First-principles data

r2SCAN+rVV10 gives Sr2GaBi4 [I4/mmm, tetragonal] an ε_2^inter(3 eV) of 4.0 and an ε_2^inter(5 eV) of 5.4.